With PBEsol, we obtain for pyrochlore gadolinium stannate (+1.8% shear strain between [110] and [001]) a mean distance to the nearest neighbour of 2.114 Å, a shortest distance from O to its first shell of neighbours of 2.052 Å and a longest distance from O to its first shell of neighbours of 2.275 Å. With PBEsol, we obtain for Mg4SSe2Te (space group Pmm2) (at 2 GPa) a volume of 25.7 Å³ per atom. With MS2, we obtain for Sn2BiScPb2O9 (space group Cmmm) (remark: doubtful: it includes the strain energy of another functional's geometry) a formation energy of -1.82 eV per atom. Calculations on AuAgMg2O4 (space group Cmmm) with MACE-MPA-0 (machine-learned potential) yield a formation energy of -1.45 eV per atom. Calculations on HfCrIr6 (space group P4/mmm) with r²SCAN yield a volume of 14.6 Å³ per atom. Calculations on Ga2AgIr4Fe (space group P4/mmm) with PBEsol yield a volume of 14.0 Å³ per atom. With PBEsol, we obtain for SnCu8Ge (space group P422) (+0.5% uniaxial strain along [110]) a volume of 14.0 Å³ per atom. Calculations on Cd2Pb4Se5Te (space group P-3m1) with r²SCAN yield a volume of 28.0 Å³ per atom. With TPSS, we obtain for Sn2Si4C3Ge3 (space group Pmm2) (-2% biaxial strain in the (010) plane) a density of states within about 0.4 eV of the Fermi level of 0.073 states/eV per atom. With PBEsol, we obtain for Cu2Pt2Co (space group P-3m1) a volume of 13.0 Å³ per atom. With SevenNet-0+D3(BJ) (machine-learned potential), we obtain for C6H6In2F2O4 (space group P-1) a volume of 10.8 Å³ per atom. Calculations on YAlCO (space group R-3m) (-2.4% uniaxial strain along [11-20], other dimensions held) with r²SCAN yield an electron effective mass of 0.38 electron masses.